First-principles data

Formula, Symmetry, Theory, Result
L12 CoPt3, -, r²SCAN, interband contribution to ε2 at 3 eV 14; interband contribution to ε2 at 5 eV 5.6
LiTlUS3, Cmcm, r²SCAN, absolute difference between majority- and minority-spin VBM energies 1.17 eV; conduction band edge splitting ΔEc between spin channels 0.88 eV